Calculated properties

| crystal | case | theory | remark | BE(Ge 3d5/2) relative to E_vac of the surface prior to adsorption (single-line experimental calibration) [eV] | ΔE_B(Ge 3d5/2) relative to the substrate line [eV] |
|---|---|---|---|---|---|
| bare Si0.5Ge0.5(100), with buckled dimers (p(2×2)) | surface Ge atom (bonded to 2 Si and Ge, and to C of the adsorbate; 0.5 Å below the adsorbate-free surface's top heavy atom) beside intact adsorbed hexafluorobutadiene, coverage 0.82 per nm² | HSE06 ΔSCF on r2SCAN+rVV10 geometries | its lab check passed, but had no case like this; one random arrangement of the alloy; a 3p hole stands in for the 3d one | 34.32 | 0.38 |
| adsorbate-free Ge(100) with buckled Ge-Ge dimers in a p(2×2) arrangement | surface Ge atom (bonded to 3 Ge, and to Al of the adsorbate; 0.2 Å below the adsorbate-free surface's top heavy atom) beside the adsorbed product of the step AlMe2(OiPr) → AlMe(OiPr)* + Me*, coverage 0.78 per nm² | HSE06 ΔSCF on r2SCAN+rVV10 geometries | its lab check passed, but had no case like this; a 3p hole stands in for the 3d one; the product may have lower forms | 33.73 | -0.09 |